| Formula | Space group | Case | Method | Remark | Maximum host-atom displacement [Å] |
|---|---|---|---|---|---|
| TiSn2S6 | P-3m1 | neutral S-on-Sn antisite, 36-atom cell | PBE+D3(BJ) | doubtful: the cells may differ in a second way, such as a distortion that only some of them made, so their differences needn't come from the stated change | 0.200 |
| AlB3N4 | Pm, monoclinic | neutral vacant N site (Va_N) (site 3 of 4), 32 atoms per supercell | rev-vdW-DF2 | - | 0.690 |
| Sn2Si3Ge5 | C2 | neutral Ge interstitial, 30-atom cell | DFT (PBEsol) | - | 0.300 |
| ordered Ta0.25Nb0.75C | P-6m2, hexagonal | neutral interstitial B (B_i), 32 atoms per supercell | DFT (PBEsol) | - | 0.577 |
| BaTiO3 | Pm | neutral O interstitial, under -1% of biaxial strain in the (001) plane, 30-atom cell | DFT (PBEsol) | - | 0.736 |
| Sn2GeSSe5 | P1 | neutral Cu interstitial, 36-atom cell | PBE+D3(BJ) | - | 0.270 |
| SnSi13 | R3, rhombohedral | neutral interstitial Xe (Xe_i), 42 atoms per supercell | r2SCAN meta-GGA | - | 1.584 |
| PtCuAl4 | R-3m | neutral Cu interstitial, 24-atom cell | r2SCAN meta-GGA | - | 0.080 |